Task: estimate the PBE result for the (010) surface of TaTiO4 [Cmmm] (13.6 Å film).
Answer: surface energy 0.4 J/m2

Task: estimate the MACE-MPA-0 (machine-learned potential) result for Co5Cu [Cm, No. 8].
Answer: shear modulus (Hill average) 81.66 GPa, Young's modulus (Hill average) 212.7 GPa, Poisson's ratio (Hill average) 0.302, longitudinal speed of sound in a polycrystal 5.675 km/s, transverse speed of sound in a polycrystal 3.020 km/s and elastic Debye temperature 450.8 K

Experiment gives SiO2 (amorphous) an electron affinity of 0.9 eV (298 K).
Task: estimate the PBEsol result for a (0 0 1)-oriented surface of stishovite (SiO2) (6.7 Å film).
Answer: electron affinity 4.7 eV

Q: What does PBE give for a neutral v_Mn center in pyrochlore In2Mn2O7 (44-atom cell, from the pure elements) (remark: doubtful: it includes the strain energy of another functional's geometry)?
A: The formation energy is 10.5 eV.

Task: estimate the r²SCAN result for a neutral O interstitial in TiSi3O8 [P2/m] (48-atom cell).
Answer: calculated widest gap near the Fermi level 1.639 eV and calculated gap between filled and empty levels 1.639 eV

Q: What does PET-OMat-S (machine-learned potential) give for a CoAg(11-20) slab [P-6m2, No. 187] (8.1 Å film)?
A: The surface energy is 0.9 J/m2.

Task: estimate the PW91 result for a (010) film of K2Au2GeSe4 (about 10 Å thick (on the ordered crystal's own axes), with Te for the outermost Se).
Answer: electron affinity 3.7 eV

Q: What does LDA give for the (010) surface of TiIrSi [Pnma] (7.7 Å film) (remark: doubtful: it includes the strain energy of another functional's geometry)?
A: The surface energy is 3.1 J/m2.